At the B3LYP-D4/C-PCM level, Si–Si bond breaking by F⁻ attack on SiH2(SiH3)-SiH3 in water (cluster model for Si) (with 2 extra explicit water molecules and 1 M etchant, via an associative route) (remark: this method missed its lab check; rough, as its top isn't a saddle) shows a Gibbs free energy increase at 25 °C between the two points that define the ωB97M-V barrier of 107.8 kJ mol⁻¹. According to B3LYP-D4/C-PCM, Si-O bond rupture in Si(OH)2F-OH by HF accompanied by HCl in aqueous solution (1 M pre-complexed etchant, +3 explicit H2O, associative route) (remark: this method missed its lab check) has a Gibbs free energy increase at 25 °C between the two points that define the ωB97M-V barrier of 43.8 kJ mol⁻¹. According to B3LYP-D4/C-PCM, the NH3-promoted aqueous hydrolysis of GeH3-H at the Ge-H bond (3 extra explicit H2O, [etchant] = 1 M, direct route, no adduct) (remark: this method missed its lab check; ωB97M-V's barriers for Ge and SiGe are far above those from measured etch rates) has a Gibbs free energy increase at 25 °C between the two points that define the ωB97M-V barrier of 147.5 kJ mol⁻¹. According to B3LYP-D4/C-PCM, the breaking of the Si-N bond by H2F3⁻(aq) in SiN_x modeled as the cluster Si(NH2)F2-N(SiH3)2 (with 3 extra explicit water molecules and 1 M etchant, via an associative route) (remark: this method missed its lab check; ωB97M-V's Si-N barriers are far below those from measured etch rates) has a Gibbs free energy increase at 25 °C between the two points that define the ωB97M-V barrier of 39.6 kJ mol⁻¹. According to B3LYP-D4/C-PCM, the aqueous cleavage of the Si-N bond of Si(SiH3)3-NHSiH3 (a cluster model of silicon-rich nitride) by F⁻ (with 3 extra explicit water molecules and 1 M etchant, via an associative route) (remark: this method missed its lab check; the vibrations don't confirm a saddle; ωB97M-V's Si-N barriers are far below those from measured etch rates) has a Gibbs free energy increase at 25 °C between the two points that define the ωB97M-V barrier of 92.0 kJ mol⁻¹. According to B3LYP-D4/C-PCM, Si–H bond cleavage in SiH2(OH)-H by H2O in aqueous solution (3 additional explicit water molecules, pure water, associative mechanism) (remark: this method missed its lab check) has a Gibbs free energy increase at 25 °C between the two points that define the ωB97M-V barrier of 114.9 kJ mol⁻¹. At the B3LYP-D4/C-PCM level, Si-O bond rupture in the Si(CH2CH2CF3)(OH)2-OSiH3 model cluster by HF2⁻(aq), representing a low-k film or a silane monolayer (with 3 extra explicit water molecules and 1 M etchant, via an associative route) (remark: this method missed its lab check) shows a Gibbs free energy increase at 25 °C between the two points that define the ωB97M-V barrier of 65.8 kJ mol⁻¹. According to B3LYP-D4/C-PCM, the aqueous oxidation of the Si-Si bond of SiH2(SiH3)-SiH3 (a cluster model of silicon) by H2O2 (6 further explicit waters, etchant at 1 mol/L, multistep oxidation) (remark: this method missed its lab check) has a Gibbs free energy increase at 25 °C between the two points that define the ωB97M-V barrier of 117.4 kJ mol⁻¹. According to B3LYP-D4/C-PCM, aqueous-phase scission of the tin–oxygen bond in SnF3-OSn(OH)3 (a molecular model for SnO2) by the OH⁻ ion (extra explicit H2O: 3, etchant: 1 mol/L, reaction type: hydrolysis) (remark: this method missed its lab check; the metal has fewer neighbors than in many solids, so may react far more easily than its film; the metal may hold too few waters; ωB97M-V's barriers on metals are below measured ones; forms with a further bridge, which can be much lower, were left out) has a Gibbs free energy increase at 25 °C between the two points that define the ωB97M-V barrier of 75.6 kJ mol⁻¹. At the B3LYP-D4/C-PCM level, Si(GeH3)(OH)F–GeH3 + H2O (aqueous Si–Ge cleavage, SiGe cluster model) (3 additional explicit water molecules, pure water, associative mechanism) (remark: this method missed its lab check; ωB97M-V's barriers for Ge and SiGe are far above those from measured etch rates) shows a Gibbs free energy increase at 25 °C between the two points that define the ωB97M-V barrier of 78.6 kJ mol⁻¹. At the B3LYP-D4/C-PCM level, the aqueous cleavage of the Sn-N bond of SnF3-NHSn(OH)3 (a cluster model of the oxidised surface of a nitride of Sn) by HF (3 further explicit waters, etchant at 1 mol/L, a path on which the metal first binds the new group) (remark: this method missed its lab check; rough, as its top isn't a saddle; the metal has fewer neighbors than in many solids, so may react far more easily than its film; the metal may hold too few waters; ωB97M-V's barriers on metals are below measured ones; forms with a further bridge, which can be much lower, were left out) shows a Gibbs free energy increase at 25 °C between the two points that define the ωB97M-V barrier of 100.9 kJ mol⁻¹. At the B3LYP-D4/C-PCM level, the aqueous cleavage of the Si-O bond of SiF3-OAl(OH)3⁻ (a cluster model of a silicate of Al) by HF with H3O⁺ (3 further explicit waters, etchant at 1 mol/L, its parts already together, associative path) (remark: this method missed its lab check; the metal has fewer neighbors than in many solids, so may react far more easily than its film; the metal may hold too few waters; forms with a further bridge, which can be much lower, were left out) shows a Gibbs free energy increase at 25 °C between the two points that define the ωB97M-V barrier of 43.5 kJ mol⁻¹. At the B3LYP-D4/C-PCM level, the aqueous cleavage of the Si-O bond of Si(OH)3-OC(O)CH3 (a cluster model of deposited SiO2) by water (helped by H3PO4) (3 further explicit waters, etchant at 1 mol/L, associative path) (remark: this method missed its lab check) shows a Gibbs free energy increase at 25 °C between the two points that define the ωB97M-V barrier of 39.3 kJ mol⁻¹. At the B3LYP-D4/C-PCM level, the aqueous cleavage of the Si-N bond of Si(OPO(OH)2)(OH)2-NHSiH3 (a cluster model of nitride in phosphoric acid) by HF2⁻ with NH4⁺ (1 M pre-complexed etchant, +3 explicit H2O, associative route) (remark: this method missed its lab check; ωB97M-V's Si-N barriers are far below those from measured etch rates) shows a Gibbs free energy increase at 25 °C between the two points that define the ωB97M-V barrier of -0.6 kJ mol⁻¹.